According to revPBE, a free-standing 2D crystal of S2 Te6 Ti3 W1 (remark: doubtful: it includes the strain energy of another functional's geometry) has an E_mix (reference: W2Te3S and Ti2Te3S sheets of the same type) of 24.38 meV/atom.